Calculated properties

Q: What does DFT-r2SCAN give for Cl substituting for Si at the Σ5 (310)[001] symmetric tilt grain boundary in fluorite CoSi2 (replacing Si at the most open boundary site, coverage of one solute atom per 0.89 nm²) (remark: not checked against measurements)?
A: The segregation energy relative to a substitutional site in bulk CoSi2 (negative = favorable segregation) is -2.27 eV.

Q: What does DFT-PBEsol give for Cu substituting for Co at the coincidence interface of Si-terminated CoSi2(111) with Ta-terminated WC-type TaN(0001) (1 solute per 0.86 nm², 7:12 surface unit cell match, twist angle 10.9°, TaN strain -2.2% and -2.2%) (remark: not checked against measurements; an idealized interface, with no sites tried inside the TaN)?
A: The minimum segregation energy over all sites, relative to a substitutional site in bulk CoSi2 (negative if bound) is 0.03 eV.

Task: estimate the DFT-PBEsol result for Cu occupying an interfacial Si site in the coincidence-matched Si-terminated CoSi2(111)/β-Si3N4(0001) heterostructure (1 solute per 0.49 nm², 4:1 surface unit cell match, twist angle 0°, Si3N4 strain -1.2% and -1.2%) (remark: not checked against measurements; an idealized interface, with no sites tried inside the Si3N4).
Answer: minimum segregation energy over all sites, relative to a substitutional site in bulk CoSi2 (negative if bound) -0.41 eV

Q: What does DFT-r2SCAN give for Sb substituting for Si at the coincidence interface of Si-terminated CoSi2(111) with Ru(0001) (substituting on the most compressed Si site, one solute atom per 0.86 nm², matched at 7:13 surface cells, rotated by 5.2°, Ru strained by 2% and 2%) (remark: not checked against measurements; an idealized interface, with no sites tried inside the Ru)?
A: The segregation energy relative to a substitutional site in bulk CoSi2 (negative = favorable segregation) is 0.48 eV.